Calculated properties

Within vdW-DF-cx, HfZr3O8 in Pmm2, no. 25 is found to have a calculated minimum vertical band gap of 4.118 eV.
Within PBE+rVV10L, paraelectric LN (at 6 GPa) is found to have a calculated minimum vertical band gap of 2.745 eV. In experiments on LiNbO3 (R3c) at ambient pressure, the smallest direct gap is 3.9 eV (single crystal, 298 K, direct transition).